First-principles data

| Formula | Symmetry | System | Method | Result |
|---|---|---|---|---|
| VTaCN | P3m1 | - | GGA-PBE | volume 10.1 Å3/atom |
| SnSe2 | Fd-3m | on the lattice of SnS2 | GGA-PBE | average DOS within approximately ±0.4 eV of the Fermi level 0.212 states/eV per atom |
| NbMoN₂ | P-3m1 | (0001) biaxial strain, ε = -2% | GGA-PBEsol | average DOS within approximately ±0.2 eV of the Fermi level 0.374 states/eV per atom; average Fermi velocity 6.315 10⁵ m/s; E(ε) − E(0) 19.46 meV atom⁻¹; mean in-plane stress σ∥ (positive = tensile) -15.51 GPa |
| Janus SnSSe | P3m1 | P3m1 order with 50% unlike pairs | PET-OMat-S+D3(BJ) (machine-learned potential) | relative energy vs. the P3m1 ordering with 20% heteroatomic pairs 2.517 meV atom⁻¹ |